Calculated properties

compound  system  theory  avg. NN distance r$_{NN}$ [Å]  geometric slab thickness excluding atomic radii [Å]  smallest interatomic separation [Å]
α-molybdenum disilicide  (0 0 1) face, 3.9 Å film  LDA  2.463  2.419  2.419